A defect pair of a B monovacancy and S incorporated on the N sublattice in BN (space group F-43m) (charge -1, spin 1/2, about C3v symmetry, nucleus: B with 3 N at 1.54 to 1.57 Å and 1 S at 1.84 Å, 1.84 Å from the atom with the most spin, mean of 3 alike) was studied in DD-PBE0 on HSE06 geometries, where its isotropic ¹¹B hyperfine coupling a equals -2.82 MHz, its axial ¹¹B hyperfine coupling b (A∥ = a + 2b) equals 1.38 MHz, its quadrupole coupling eQVzz/h of ¹¹B equals -0.33 MHz and its net spin on the atom (in its Voronoi cell) equals 0.014 electrons.